Calculated properties

When the (001) surface plane of AlCu2 in I4_1/amd (22.2 Å thick film) is calculated with WC, the density of states within about 0.2 eV of the Fermi energy is 0.291 states/eV per atom.
When the (11-20) surface of NiAgCu5 in R3m (3.9 Å film) is calculated with r²SCAN, the computed E_gap is 0.0 eV.
We ran r²SCAN on Si substituting for Ga in Sc2Ag3Ga2 in C2/m (1 in 8) and found that its density of states within about 0.4 eV of the Fermi energy is 0.497 states/eV per atom.
When In on the Cd site in ordered Mg0.5Cd0.5Se in Pmc2_1 (substituted fraction x = 1/8) is calculated with LDA (remark: doubtful: it includes the strain energy of another functional's geometry), the ΔE_sub is 1.0 eV.
We ran MN12-SX on a neutral Y antisite on the Hf site in HfYSb in P4/nmm (24-atom host supercell) and found that its density of states within about 0.4 eV of the Fermi energy is 0.601 states/eV per atom.
We ran r²SCAN on ordered Cd0.125Zn0.875O in P3m1 and found that its cell length a is 3.264 Å and its unit cell dimension c is 21.32 Å.
When YLF in I4_1/a is calculated with LDA, the electron effective mass m* is 0.61 m_e.
When a sheet of Hf2Zr2SnS10 in C2/m (2 layers) is calculated with HISS, the E_vac − E_VBM is 7.6 eV.
When As2SSe2 in C2/m is calculated with HSE06+D3(BJ), the computed width of the largest electronic gap close to EF is 1.110 eV and the computed occupied-unoccupied gap is 1.110 eV. Experimentally, As2SSe2 (amorphous) has an optical gap of 1.94 eV.
We ran PBEsol on Fe substituting for Co (site 3 of 3) in IrCo7Si8 in R3 (1 in 14) and found that its ΔE_sub is 0.3 eV.
We ran r²SCAN-L on a neutral Mg monovacancy in MoMgF5 in C2/c (28-atom host supercell) (remark: not the ground state) and found that its cell spin magnetic moment is 10 μ_B and its maximum local spin moment is 2.233 μ_B.
We ran M06-SX on potassium nickel trichloride in C2/m (remark: doubtful: the run may have ended in a false, metastable or unconverged electronic or spin state) and found that its maximum local spin moment is 1.569 μ_B.
We ran HSE06 on the (11-20) surface plane of Al3InPAs3 in R3m (6.1 Å thick film) and found that its computed E_gap is 1.1 eV.
We ran HSE06 on U3Pd2PtIn3 in P-6 and found that its density of states within about 0.4 eV of the Fermi energy is 0.451 states/eV per atom, its spin polarization near EF is 11.14 % and its maximum local spin moment is 2.061 μ_B.
We ran PET-OMat-S+D3(BJ) (machine-learned potential) on a neutral Ga monovacancy (site 2 of 3) in AlGa2N3 in P-4m2 (48-atom supercell, referenced to the pure elements) and found that its E_form is 7.3 eV.
We ran r²SCAN on a neutral Au monovacancy in Au6BaSi8 in R-3 (30-atom host supercell) and found that its average outward displacement of the defect's nearest neighbors is -0.041 Å and its maximum host-atom displacement Δr_max is 0.307 Å.
When As on the S site (site 1 of 2) in HgSnS2 in P3m1 (substituted fraction x = 1/18) is calculated with r²SCAN+rVV10, the computed width of the largest electronic gap close to EF is 0.324 eV and the computed occupied-unoccupied gap is 0.000 eV.
We ran r²SCAN on CaLaRh2Sn4 in P-1 and found that its mass density is 7.737 g/cm3, its mean distance to the closest neighbouring atom is 2.819 Å, its cell length a is 6.005 Å, its b is 8.644 Å, its unit cell dimension c is 8.702 Å and its average nearest-neighbor distance around Ca (CN = 13) is 3.397 Å.
We ran r²SCAN on a neutral Zr monovacancy (site 1 of 3) in Zn4TaZr5 in P4/mmm (40-atom host supercell) and found that its density of states within about 0.4 eV of the Fermi energy is 0.839 states/eV per atom.
When MnCu5Ge2 in Amm2 is calculated with PBEsol (remark: not the ground state), the formation energy per atom is 0.0 eV/atom.
When Ti4VPd3 in P4/mmm is calculated with HSE06, the density of states within about 0.2 eV of the Fermi energy is 0.829 states/eV per atom.
When the (11-20) surface plane of ordered PbSe0.4Te0.6 in R-3m (6.7 Å thick film) is calculated with r²SCAN+rVV10, the E_surf is 0.6 J/m².
When the (100) surface plane of Mn2YbGe2 in I4/mmm (5.8 Å thick film) is calculated with PBEsol, the mean distance to the closest neighbouring atom is 2.497 Å, the film thickness measured between the outermost atomic centers is 4.034 Å and the min. internuclear distance is 2.356 Å.
When Ga3AlAuCu3Zr4 in R3m is calculated with PBEsol, the longitudinal sound speed in the polycrystalline material is 5.194 km s⁻¹, the vt (polycrystal) is 2.811 km s⁻¹ and the Debye temperature from elastic wave velocities is 355.7 K.